Computed values

Compound  Space group  System  Theory  Result
La2Fe2O3S2  I4/mmm  at 300 K  DFT-r2SCAN  a-axis lattice thermal conductivity 4.9 W/(m·K); lattice thermal conductivity along the b axis 4.9 W/(m·K); lattice thermal conductivity along the c axis 1.5 W/(m·K)
BiNiSbO6  P42nm  -  r²SCAN+U  average phonon frequency 365 cm^-1; Debye temperature from the mean phonon frequency 700 K; width of the widest forbidden frequency range between phonon bands 80 cm^-1; zero-point energy 67.9 meV per atom; cV(298 K) 0.350 J g⁻¹ K⁻¹
rhombohedral SrBi₂PtO₆  R3, no. 146  -  DFT-r2SCAN  spontaneous electric polarisation (Ps) 80.9 μC cm⁻²; ferroelectric switching barrier (upper bound) 203 meV per atom; upper bound to the double-well depth of the polar distortion -70.5 meV per atom; upper limit of the intrinsic coercive field 103 MV/cm; E_nonpolar − E_polar -70.5 meV per atom
monoclinic Sr₆Cu(CN₂)₂N₃  P2₁/c, no. 14  mobile electrons  HSE06 + spin-orbit coupling  Seebeck coefficient at room temperature and a carrier concentration of 1e+18 cm⁻³ -517 μV K⁻¹; Seebeck coefficient at room temperature and a carrier concentration of 1e+19 cm⁻³ -321 μV K⁻¹; Seebeck coefficient at room temperature and a carrier concentration of 1e+20 cm⁻³ -148 μV K⁻¹; Seebeck coefficient at room temperature and a carrier concentration of 1e+21 cm⁻³ -44 μV K⁻¹